First-principles data

compound & space group & method & mean atomic volume [Å³/atom] \\
\hline
Cu3Mn2Ta2O12 & Pn-3 & r2SCAN+U & 10 \\